At the PBEsol level, SiO2 (space group P6222) shows an E_f of -2.88 eV/atom. Experimentally, SiO2 (alpha, P3121) has a formation enthalpy of -910.94 kJ/mol (298 K).

At the PET-OMat-S (machine-learned potential) level, Co4NiSi10 (space group C2/m) shows an E_f of -0.44 eV/atom.

At the SevenNet-l3i5 (machine-learned potential) level, Pd3Cu3Sn2 (space group Pmm2) shows an E_f of -0.29 eV/atom.

At the PW91 level, monoclinic TiVO4 (space group Pc) (remark: doubtful: it includes the strain energy of another functional's geometry) shows an E_f of -2.81 eV/atom.

At the PBEsol level, hexagonal CaHgPbSe3 (space group P-6) (remark: doubtful: it includes the strain energy of another functional's geometry) shows an E_f of -0.41 eV/atom.

According to PBE+U, orthorhombic MnFeAlO4 (space group Pnma) has an E_f of -2.37 eV/atom.

At the PBEsol level, rhombohedral Sc3In2N5 (space group R-3m) shows an E_f of -1.16 eV/atom.

At the PET-MAD-S 1.6 (machine-learned potential) level, Na2AuScF6 (space group Fm-3m) shows an E_f of -2.75 eV/atom.